Calculated properties

Compound & Case & Functional & Remark & Bader effective charge of aluminum in the ground state [e] & Bader charge on Al in the core-hole state, including the charge of the hole [e] & Difference between the highest and lowest initial-state Al 2p3/2 shifts of like atoms [eV] \\
\hline
bare α-Al₂O₃ (0001) substrate & surface Al atom (bonded to 5 O; 1.6 Å below the adsorbate-free surface's top heavy atom; one of 2 alike) beside intact adsorbed WOCl4, coverage 0.73 × 10¹⁴ cm⁻² & r2SCAN on r2SCAN+rVV10 geometries & partly dissociated, with a bond stretched by over 18%; at best metastable, as a reacted form is lower; a bond of the surface opens & 2.50 & 2.96 & 0.15 \\